Computed values

Formula & Symmetry & Method & Volume [Å³/atom] \\
\hline
monoclinic Ga$_{6}$InCd$_{2}$Zn$_{3}$Sr$_{3}$ & C2, monoclinic & PET-MAD-S 1.6 (machine-learned potential) & 22 \\